DFT results

| Formula | System | Theory | Remark | Result |
|---|---|---|---|---|
| H$_{3}$O⁺-mediated Si–N hydrolysis in the SiN_x cluster model SiF$_{3}$-N(SiH$_{3}$)$_{2}$ in aqueous acid | 1 further explicit water, etchant at 1 mol/L, associative path | PBE0-D3(BJ)/SMD//B3LYP-D4 | this method missed its lab check; with so few waters the separated reactants lie too high, so the etchant seems too reactive | G$_{rel}$ of the product complex (25 °C, reference: infinitely separated reactants) -9.0 kJ mol⁻¹ |
| W(CH$_{3}$)Br$_{4}$ adsorbed on the W(110) surface | - | rev-vdW-DF2 | some starts fell apart, so it may be short-lived | shortest adsorbate-surface W-W bond length 2.69 Å; smallest bond length between Br of the adsorbate and W of the surface 2.56 Å; smallest bond length between C of the adsorbate and W of the surface 2.26 Å; d$_{max}$(W-Br) within the adsorbate 2.78 Å; d(W–C) in the adsorbate 2.37 Å; d(W–H) in the adsorbate 2.02 Å |
| a-InGaZnO (In:Ga:Zn = 3:2:1) | O atom (neighbours In at 2.09 Å (which has 5 O), In at 2.09 Å (5 O), Zn at 2.17 Å (5 O), In at 2.39 Å (7 O)), defect-free, quenched sample 6 | HSE06 ΔSCF on r²SCAN geometries | not checked against measurements; a learned potential made the glass | O 1s core-level binding energy shift relative to the O average in the defect-free film 0.15 eV |
| amorphous Ga-Zn oxide (Ga:Zn = 1:1) | metal with a share of the trapped electrons at an O vacancy (charge 0) | LAK on r²SCAN geometries | such values missed their lab check; a learned potential made the glass; some sites include a lasting rearrangement of the glass | ⁷¹Ga nuclear quadrupole coupling constant C_Q (mean absolute value, 38 sites with Ga in that position) 23.6 MHz; minimum absolute ⁷¹Ga quadrupolar coupling constant C_Q among 38 sites where that atom is Ga 11.3 MHz; highest gallium-71 quadrupolar coupling magnitude C_Q across 38 sites where the atom is gallium 55.2 MHz; site-to-site variation (1σ) in the magnitude of the ⁷¹Ga nuclear quadrupole coupling constant C_Q among 38 gallium sites 8.9 MHz |
| solid Zr(C12H28N2Si2)2 (C12H28N2Si2 has SMILES C[Si](C)(C)[N-]C1CCCCC1[N-][Si](C)(C)C) | molecular crystal, space group P31, 3 formula units per primitive cell | PBE0-D4//rev-vdW-DF2 | the same calculation in rev-vdW-DF2 missed its lab check on differences between like compounds | static-lattice sublimation energy 124.6 kJ mol⁻¹; sublimation enthalpy at 298 K, estimated as the static lattice energy magnitude minus 2RT 119.6 kJ mol⁻¹; static sublimation energy (D4 dispersion term only) 151.7 kJ mol⁻¹ |
| amorphous In-Ga mixed oxide with a molar In-to-Ga ratio of 2:1 | O atom (bonded to 2 In and 1 Ga; 3.86 Å from the defect) at an O vacancy holding two H (charge 0; as two H on metals; the missing O was bonded to 1 In and 2 Ga; nearest metals Ga at 2.0 Å, Ga at 2.1 Å, In at 2.4 Å, In at 2.9 Å and Ga at 3.6 Å) | LAK on r²SCAN geometries | such values missed their lab check; a learned potential made the glass | ¹⁷O quadrupolar coupling constant C_Q 4.97 MHz |
| baddeleyite-type hafnium oxide | O$_{i}$-Zr$_{Hf}$ complex, charge +1, spin 1/2, about C1 symmetry, nucleus: Zr with 8 O at 2.10 to 2.29 Å, part of the defect, 2.18 Å from the atom with the most spin | r²SCAN on HSE06 geometries | this charge is never the stable one | net spin within the atom's Voronoi cell -0.013 electrons |
| clean Mo(110) surface | surface Mo atom (bonded to H and 10 Mo, and to C of the adsorbate; level with the adsorbate-free surface's top heavy atom; one of 2 alike) beside reacted NiCp2 (split into C10H9Ni (on Mo) and H (on Mo)), coverage 0.89 per nm² | RPBE ΔSCF on r²SCAN+rVV10 geometries | its lab check passed, but had no case like this; other products may be lower | Mo 3d5/2 binding energy (referenced to the Fermi level, calibrated to one measured line) 227.70 eV; Mo 3d5/2 BE shift from the substrate signal -0.20 eV |